| Formula | System | Method | Remark | Adsorbate-induced vacuum level shift relative to the adsorbate-free surface [eV] |
|---|---|---|---|---|
| hydroxylated (0001) surface of wurtzite ZnO with 5.6 bridging OH groups per nm² | adsorbed product of the step O-H* + Sn(tBu)(NMe2)3 → O-Sn(tBu)(NMe2)2* + HNMe2, coverage 0.92 per nm² | r2SCAN on r2SCAN+rVV10 geometries | the slab has an unscreened polarization field; the product may have lower forms | 0.88 |
| OH-terminated m-HfO2(-111) (terminal OH: 2.3 nm⁻², bridging OH: 2.3 nm⁻²) | intact adsorbed SiMe3F, coverage 0.76 per nm² | r2SCAN on r2SCAN+rVV10 geometries | at best metastable, as a reacted form is lower | -0.66 |
| (100)-oriented Si0.5Ge0.5 in the 2×1 dimer reconstruction with one chemisorbed H at every dimer atom | adsorbed product of the step Si-H* + WF6 → Si-WF5* + HF, coverage 0.82 per nm² | r2SCAN on r2SCAN+rVV10 geometries | one random arrangement of the alloy; the product may have lower forms | 0.44 |
| pristine Cu2O(111) | reacted 2,2,6,6-tetramethyl-3,5-heptanedione (enol) (split into C11H19O2 (on Cu) and H (on O)), coverage 0.81 per nm² | r2SCAN on r2SCAN+rVV10 geometries | another termination may be more stable; the surface is metastable, as it has a lower form; includes a rearrangement of the slab; other products may be lower | -1.14 |
| Cl-terminated Si(111) (one Cl per top-layer Si atom) | reacted AlMe2(OiPr) (split into C4H10AlClO (with Cl from the slab, with no bond to the surface) and CH3 (on Si)), coverage 0.87 per nm² | r2SCAN on r2SCAN+rVV10 geometries | other products may be lower | -0.16 |
| pristine GaN(10-10) | intact adsorbed AlCl3, coverage 1.01 per nm² | r2SCAN on r2SCAN+rVV10 geometries | at best metastable, as a reacted form is lower | 0.67 |
| OH-terminated bixbyite Y2O3(111) with a bridging OH density of 3.1 nm⁻² | adsorbed product of the step O-H* + TiCl4 → O-TiCl3* + HCl, coverage 0.52 per nm² | r2SCAN on r2SCAN+rVV10 geometries | the product may have lower forms | 1.26 |
| bare α-Al2O3 (1-102) substrate | reacted EtSH (split into C2H5S (on Al) and H (on O)), coverage 0.82 per nm² | r2SCAN on r2SCAN+rVV10 geometries | other products may be lower | 0.00 |
| AlN(10-10) with one NH2 on each surface Al atom and one H on each surface N atom | adsorbed product of the step N-H* + SiH3(NiPr2) → N-SiH3* + HNiPr2, coverage 1.08 per nm² | r2SCAN on r2SCAN+rVV10 geometries | the product may have lower forms | 0.38 |
| low-quartz SiO2(0001), bare, siloxane-terminated | intact adsorbed AlMe2(OiPr), coverage 0.70 per nm² | r2SCAN on r2SCAN+rVV10 geometries | - | -0.47 |